Computed values

r²SCAN gives an O atom (bonded to 2 Ga and 1 Zn; 3.02 Å from the defect) at an O vacancy holding two H (charge 0; as two H on metals; the missing O was bonded to 2 Ga and 1 Zn; nearest metals Ga at 1.7 Å, Ga at 2.0 Å, Zn at 2.4 Å, Zn at 3.0 Å and Zn at 3.3 Å) in amorphous Ga-Zn oxide (Ga:Zn = 1:1) (remark: not checked against measurements; a learned potential made the glass; with the core hole its sign may differ) an initial-state O 1s core-level shift (CLS) from the mean O binding energy in the defect-free film of -0.79 eV and an initial-state contribution to the O 1s binding energy shift, referenced to the same atom with no defect present of -0.10 eV.
r²SCAN predicts that an O atom (bonded to 1 In and 3 Zn; 2.81 Å from the defect) at interstitial H (charge +1; as a hydroxyl; nearest metals Zn at 2.4 Å, Zn at 2.5 Å, Zn at 2.6 Å, In at 2.7 Å and Zn at 3.0 Å) in a-InZnO (In:Zn = 1:2) (remark: not checked against measurements; a learned potential made the glass; without the cell's charged background, about 0.2 eV higher per unit of positive charge; with the core hole its sign may differ) has an initial-state O 1s core-level shift (CLS) from the mean O binding energy in the defect-free film of -0.17 eV and an initial-state contribution to the O 1s binding energy shift, referenced to the same atom with no defect present of -0.10 eV.
r²SCAN predicts that an O atom (bonded to 3 In; 3.85 Å from the defect) at interstitial H (charge +1; as a hydroxyl; nearest metals In at 2.6 Å, In at 2.7 Å, In at 2.7 Å, In at 2.9 Å and In at 2.9 Å) in amorphous In₂O₃ (remark: not checked against measurements; a learned potential made the glass; without the cell's charged background, about 0.2 eV higher per unit of positive charge; with the core hole its sign may differ) has an initial-state O 1s core-level shift (CLS) from the mean O binding energy in the defect-free film of -0.22 eV and an initial-state contribution to the O 1s binding energy shift, referenced to the same atom with no defect present of 0.50 eV.
r²SCAN gives an O atom (bonded to 4 In; 2.41 Å from the defect) at interstitial H (charge +1; as a hydroxyl; nearest metals In at 2.4 Å, In at 2.4 Å, In at 2.7 Å, Ga at 2.7 Å and Ga at 2.9 Å) in a-InGaO (In:Ga = 2:1) (remark: not checked against measurements; a learned potential made the glass; without the cell's charged background, about 0.2 eV higher per unit of positive charge; with the core hole its sign may differ) an initial-state O 1s core-level shift (CLS) from the mean O binding energy in the defect-free film of -0.13 eV and an initial-state contribution to the O 1s binding energy shift, referenced to the same atom with no defect present of 0.01 eV.
r²SCAN gives an O atom (bonded to 3 In and 1 Ga; 3.91 Å from the defect) at interstitial H (charge +1; as a hydroxyl; nearest metals In at 2.6 Å, Ga at 2.6 Å, Ga at 2.7 Å, In at 2.9 Å and In at 2.9 Å) in amorphous In-Ga oxide (In:Ga = 3:1) (remark: not checked against measurements; a learned potential made the glass; without the cell's charged background, about 0.2 eV higher per unit of positive charge; with the core hole its sign may differ) an initial-state O 1s core-level shift (CLS) from the mean O binding energy in the defect-free film of -0.14 eV and an initial-state contribution to the O 1s binding energy shift, referenced to the same atom with no defect present of 0.11 eV.
r²SCAN predicts that an O atom (bonded to 3 In; 3.16 Å from the defect) at an O vacancy holding one H (charge +1; as H on metal; the missing O was bonded to 3 In; nearest metals In at 1.9 Å, In at 2.0 Å, In at 2.1 Å, Zn at 3.5 Å and In at 3.5 Å) in a-InZnO (In:Zn = 5:1) (remark: not checked against measurements; a learned potential made the glass; without the cell's charged background, about 0.2 eV higher per unit of positive charge; with the core hole its sign may differ) has an initial-state O 1s core-level shift (CLS) from the mean O binding energy in the defect-free film of -0.42 eV and an initial-state contribution to the O 1s binding energy shift, referenced to the same atom with no defect present of 0.07 eV.
r²SCAN gives an O atom (bonded to 3 Ga; 3.05 Å from the defect) at an O vacancy holding two H (charge +2; as one H on metal and a hydroxyl; the missing O was bonded to 3 Ga; nearest metals Ga at 1.8 Å, Ga at 1.9 Å, Ga at 2.3 Å, Ga at 3.0 Å and Ga at 3.7 Å) in amorphous Ga₂O₃ (remark: not checked against measurements; a learned potential made the glass; without the cell's charged background, about 0.2 eV higher per unit of positive charge; with the core hole its sign may differ) an initial-state O 1s core-level shift (CLS) from the mean O binding energy in the defect-free film of 0.88 eV and an initial-state contribution to the O 1s binding energy shift, referenced to the same atom with no defect present of 0.27 eV.
r²SCAN gives an O atom (neighbours Ga at 1.84 Å (which has 4 O), Ga at 1.84 Å (4 O), Ga at 1.89 Å (5 O)) in a-InGaO (In:Ga = 1:2) (quenched structure 3, no defects) (remark: not checked against measurements; a learned potential made the glass) an initial-state O 1s core-level shift (CLS) from the mean O binding energy in the defect-free film of 0.76 eV.